DFT results

| Formula | Space group | Theory | Result |
|---|---|---|---|
| tetragonal strontium palladium gold arsenide Sr2PdAu3As4 | #115 | r2SCAN | average Bader volume per Sr atom 19.0 Å^3; average Bader volume per Pd atom 20.7 Å^3; average Bader volume per Au atom 24.1 Å^3; average Bader volume per As atom 21.4 Å^3 |
| monoclinic sodium phosphanide | #15 | r2SCAN | mean Bader effective charge QB of Na 0.86 e; mean Bader effective charge QB of P 0.26 e; mean Bader effective charge QB of H -0.56 e |
| cubic La12Ir6Sn intermetallic | #204 | r2SCAN | D(EF) 0.49 per eV per atom |
| orthorhombic manganese plutonium oxide Mn2PuO6 | #58 | r²SCAN+U | opposite-spin valence band edge below the VBM 1.25 eV; energy of the other spin channel's band edge above the conduction band minimum 1.56 eV |
| orthorhombic barium magnesium manganese telluride BaMgMnTe3 | #63 | r²SCAN+rVV10 | absolute local spin moment on Mn including SOC 4.24 μB |
| monoclinic Hf4In5Al2 intermetallic | #10 | r2SCAN | mean imaginary part of the interband dielectric function from 800 to 2500 nm 34 |
| Ca2LaRh | Cmcm | r2SCAN | CIE L* 78; CIELAB a* 1; color parameter b* 5; C* 5 |
| CmP3O9·3H2O | P-6 | r2SCAN | ΔHf -2.0 eV per atom |